Task: estimate the DFT (r2SCAN) result for Ga substituting for In (3-fold site) in Ba3In5 (P63/mmc) (1 in 20).
Answer: substitution energy 0.2 eV

Q: What does GAM give for tantalum ruthenium germanide (TaRuGe) (P-6m2)?
A: The lowest optical phonon frequency at Γ (imaginary shown as negative) is 102.7 1/cm.

Q: What does HSE03 give for the (110) surface of Si2C (I41/amd) (5.7 Å film)?
A: The calculated VBM–CBM gap is 0.0 eV.

Q: What does DFT (r2SCAN) give for a Se-for-Te substitution (next to 4 Ba and 2 La) in barium lanthanum telluride (BaLaTe2) (P4/mmm) (1 out of 16)?
A: The unit-cell edge length a is 4.751 angstrom, the cell parameter along the c axis is 6.721 angstrom, the average distance from the dopant site to its 6 nearest neighbors is 3.268 angstrom and the relative variation of the volume per atom is -0.987 %.

Q: What does DFT-PBEsol give for Na substituting for Zn in kesterite Cu2ZnGeS4 (I-4) (1 in 4)?
A: The substitution energy is 0.4 eV.

Q: What does r²SCAN+D4 give for a Te-for-At substitution in BiSAt (P2_1/m) (1 out of 8)?
A: The total spin magnetic moment of the cell is 0.996 μB and the maximum spin magnetic moment on a single atom is 0.234 μB.

Q: What does LAK give for a neutral Mn-on-Fe antisite in Mn2FeTaO6 (R3) (40-atom cell)?
A: The total spin magnetic moment of the cell is 21 μB and the maximum spin magnetic moment on a single atom is 4.477 μB.

Q: What does PET-OMat-S (machine-learned potential) give for Fe5Al6 (Immm) (remark: without LO-TO splitting)?
A: The maximum zone-center phonon frequency (no LO-TO splitting) is 413 1/cm.

Q: What does SevenNet-l3i5 (machine-learned potential) give for NiCuAl (Cmcm) (remark: doubtful: it relaxed to a cell whose proportions differ from the given one's by over 8%)?
A: The isotropic shear modulus μ (Hill approximation) is 40.94 GPa, the VRH-averaged elastic modulus E is 112.6 GPa, the ν_H is 0.375, the speed of sound (longitudinal, polycrystalline) is 5.449 km s⁻¹, the S-wave velocity of the polycrystalline material is 2.438 km s⁻¹ and the elastic-constant Debye temperature T_D is 357.7 K.

Q: What does r²SCAN+rVV10 give for a Te-for-Se substitution (site 2 of 3) in lanthanum manganese gallium selenide (La3MnGaSe7) (P6_3) (1 out of 28) (remark: not the ground state)?
A: The total spin magnetic moment of the cell is 20 μB and the maximum spin magnetic moment on a single atom is 4.471 μB.

Task: estimate the WC result for Li2AlPt3Pd6 intermetallic (C2/m) (remark: doubtful: it includes the strain energy of another functional's geometry).
Answer: excess enthalpy over a mechanical mixture of P4/mmm LiPtPd2 and P4/mmm AlPtPd2 3.767 meV atom⁻¹

Task: estimate the WC result for TiNb5Co3Ni3 intermetallic (Imm2).
Answer: calculated VBM–CBM gap 0.0 eV

Task: estimate the DFT (r2SCAN) result for titanium platinum silicide (Ti3PtSi4) (Pm).
Answer: density of electronic states g(E) within roughly 0.4 eV on either side of the Fermi level 0.559 states/eV per atom

Q: What does DFT-PBEsol give for an In-for-Zn substitution (site 2 of 2) in cadmium mercury zinc sulfide (CdHgZnS3) (Pmm2) (1 out of 4)?
A: The substitution energy is 1.0 eV.

Q: What does r²SCAN+SOC give for LaPdBi2 intermetallic (P4/nmm)?
A: The volume per atom is 28 A^3/atom.

Task: estimate the PET-OMat-S (machine-learned potential) result for a Ge-for-P substitution (site 7 of 7) in indium gallium phosphide (In4Ga3P7) (R3m) (1 out of 21).
Answer: substitution energy 1.4 eV

Q: What does hybrid DFT (HSE06) give for barium zinc silicide (BaZnSi) (P6_3/mmc)?
A: The density of electronic states g(E) within roughly 0.4 eV on either side of the Fermi level is 0.174 states/eV per atom.

Q: What does HSE12s give for the (001) facet of TiCoAl intermetallic (Cmcm) (d_slab = 10.0 Å)?
A: The workfunction is 4.1 eV.

Task: estimate the hybrid DFT (HSE06) result for the (010) facet of LiSbS (P2_1/m) (d_slab = 6.5 Å) (remark: doubtful: the cells may differ in a second way, such as a distortion that only some of them made, so their differences needn't come from the stated change).
Answer: surface energy 0.5 J m⁻²

Task: estimate the HSE12s result for a Ga-for-B substitution in yttrium rhodium boride (YRh3B2) (P6/mmm) (1 out of 12) (remark: doubtful: this method may have relaxed the cell to another structure than the given one).
Answer: density of electronic states g(E) within roughly 0.4 eV on either side of the Fermi level 0.263 states/eV per atom

Q: What does v2-sregTM give for manganese germanide (Mn2Ge) (I4/mmm)?
A: The density of electronic states g(E) within roughly 0.2 eV on either side of the Fermi level is 0.945 states/eV per atom, the degree of spin polarisation around E_F is 36.70 % and the maximum spin magnetic moment on a single atom is 2.607 μB.

Task: estimate the rVV10 result for PtTeSe4 (P-1).
Answer: lowest optical phonon frequency at Γ (imaginary shown as negative) 67.00 1/cm

Task: estimate the B1WC result for Ag4Hg2Sn2Se7S (Pm) (remark: doubtful: it includes the strain energy of another functional's geometry).
Answer: excess enthalpy over a mechanical mixture of Pmn21 Ag2HgSnSe4 and Pmn21 Ag2HgSnS4 1.382 meV atom⁻¹

Q: What does DFT (r2SCAN) give for a Sb-for-Si substitution (site 1 of 2) in two-layer pseudowollastonite (CaSiO3) (C2/c) (1 out of 6)?
A: The substitution energy is 6.8 eV.

Q: What does PET-OMAD-S (machine-learned potential) give for hafnium molybdenum silicide (Hf2Mo3Si4) (P2_1/c)?
A: The lowest optical phonon frequency at Γ (imaginary shown as negative) is 92.10 1/cm.

Task: estimate the DFT (r2SCAN) result for a (110) film of Sr2MgZn (about 8 Å thick, with Tl for the outermost Mg).
Answer: workfunction 3.0 eV

Q: What does hybrid DFT (HSE06) give for As substituting for S in Zn4O3S (I-42m) (1 in 4)?
A: The calculated widest DOS gap near the Fermi level E_F is 0.560 eV, the calculated gap between the highest occupied and lowest unoccupied levels is 0.000 eV, the total spin magnetic moment of the cell is 1 μB and the maximum spin magnetic moment on a single atom is 0.326 μB.

Task: estimate the DFT (r2SCAN) result for a neutral Sn vacancy (site 2 of 3) in Pb3Sn3SSe5 (P3m1) (36-atom cell).
Answer: average displacement of first-nearest-neighbor atoms away from the defect site 0.168 angstrom and maximum atomic displacement in the host lattice 0.330 angstrom

Q: What does DFT (r2SCAN) give for Al substituting for Ni (site 5 of 5) in Co3Ni5Cu2 (P3m1) (6.67% Al)?
A: The density of electronic states g(E) within roughly 0.4 eV on either side of the Fermi level is 0.884 states/eV per atom, the degree of spin polarisation around E_F is -64.49 %, the total spin magnetic moment of the cell is 26.26 μB and the maximum spin magnetic moment on a single atom is 2.023 μB.

Q: What does DFT (r2SCAN) give for a neutral Mg vacancy (6-fold site) in MgZn2-type BaMg2 (cell size N_atoms = 36)?
A: The average displacement of first-nearest-neighbor atoms away from the defect site is 0.053 angstrom and the maximum atomic displacement in the host lattice is 0.063 angstrom.

Q: What does hybrid DFT (HSE06) give for a neutral Si vacancy (site 2 of 9) in tin silicide (SnSi3) (Pm) (24-site supercell, μ_Si at the Si-rich limit) (remark: doubtful: it includes the strain energy of another functional's geometry)?
A: The E_form is 1.2 eV.

Task: estimate the DFT-PBEsol result for the (010) facet of Sr2IrGa2 intermetallic (C2/m) (d_slab = 6.5 Å).
Answer: density of electronic states g(E) within roughly 0.2 eV on either side of the Fermi level 0.580 states/eV per atom